LDA run on In3P2As (space group I-4m2) (remark: doubtful: the gap is so narrow that the bands may be inverted) finished: hole mass (harmonic mean over directions) = 0.058 m_e
mBJ run on Mg2SSe (space group P3m1), at 6 GPa (remark: doubtful) finished: hole mass (harmonic mean over directions) = 0.845 m_e
PBE run on YTaO4 (yttrium orthotantalate) (space group P-4m2) finished: hole mass (harmonic mean over directions) = 1.426 m_e
PBE run on Sc2Ge2Se5, sheet, +1% biaxial strain in its plane (remark: doubtful) finished: hole mass (harmonic mean over directions) = 0.365 m_e